DFT results

[harmonic transition-state theory on optB88-vdW//rev-vdW-DF2] dissociation of adsorbed CH3OH to adsorbed CH3O and H on Ru(0001) with 2.5 preadsorbed acetylacetonate ligands per nm², 1.59 nm² cell, acac: acetylacetonate (remark: the same calculation in rev-vdW-DF2 missed its lab check on clean surfaces' barriers): log10 of the forward rate constant in s⁻¹ (200 °C) = 7.5, log10 of the forward rate constant in s⁻¹ (300 °C) = 8.6, log10 of the forward rate constant in s⁻¹ (400 °C) = 9.4, log10 of the backward rate constant in s⁻¹ (300 °C, per site at unit coverages) = 2.8
[harmonic transition-state theory on optB88-vdW//rev-vdW-DF2] dissociation of adsorbed RuH(PF3)3 into adsorbed Ru(PF3)3 and H on the Al/Ru-terminated RuAl(110) surface (remark: the same calculation in rev-vdW-DF2 missed its lab check on barriers; the saddle has no imaginary mode on a rigid slab): log10 of the forward rate constant in s⁻¹ (200 °C) = 12.7, log10 of the forward rate constant in s⁻¹ (300 °C) = 12.7, log10 of the forward rate constant in s⁻¹ (400 °C) = 12.7, log10 of the backward rate constant in s⁻¹ (300 °C, per site at unit coverages) = 11.2
[harmonic transition-state theory on optB88-vdW//rev-vdW-DF2] CHCCH(ads) → CHC(ads) + CH(ads) on Rh(100) (remark: the same calculation in rev-vdW-DF2 missed its lab check on barriers): log10 of the forward rate constant in s⁻¹ (200 °C) = 3.4, log10 of the forward rate constant in s⁻¹ (300 °C) = 5.1, log10 of the forward rate constant in s⁻¹ (400 °C) = 6.3, log10 of the backward rate constant in s⁻¹ (300 °C, per site at unit coverages) = -1.3
[harmonic transition-state theory on RPBE//rev-vdW-DF2] reaction CpH* → cyclo[CCH2CHCHCH]* + H* on Hf/N-terminated HfN(100): log10 of the forward rate constant in s⁻¹ (200 °C) = -0.3, log10 of the forward rate constant in s⁻¹ (300 °C) = 2.3, log10 of the forward rate constant in s⁻¹ (400 °C) = 4.1, log10 of the backward rate constant in s⁻¹ (300 °C, per site at unit coverages) = 6.6, log10 of the reaction probability per collision from the gas (300 °C) = -10.2
[harmonic transition-state theory on optB88-vdW//rev-vdW-DF2] elementary step H2O2_ad → 2 OH_ad on Ir(111) with an O precoverage of 9.7 × 10¹⁴ atoms/cm², 1.03 nm² cell (remark: the same calculation in rev-vdW-DF2 missed its lab check on clean surfaces' barriers; the layer rearranges into a higher form than its reference, and a lower one may exist; a structure isn't fully relaxed; the search may have missed a lower arrangement of the layer): log10 of the forward rate constant in s⁻¹ (200 °C) = 11.5, log10 of the forward rate constant in s⁻¹ (300 °C) = 11.7, log10 of the forward rate constant in s⁻¹ (400 °C) = 11.9, log10 of the backward rate constant in s⁻¹ (300 °C, per site at unit coverages) = -3.6
[harmonic transition-state theory on rev-vdW-DF2] reaction Al(N(CH3)2)* + H* → Al* + HN(CH3)2* on Al-terminated D023-ZrAl3(110) (remark: this method missed its lab check on barriers; the saddle is only one stage's, and another may be higher; DFT didn't follow the whole path): log10 of the forward rate constant in s⁻¹ (200 °C, per site at unit coverages) = -2.7, log10 of the forward rate constant in s⁻¹ (300 °C, per site at unit coverages) = 0.3, log10 of the forward rate constant in s⁻¹ (400 °C, per site at unit coverages) = 2.5, log10 of the backward rate constant in s⁻¹ (300 °C, per site at unit coverages) = 1.5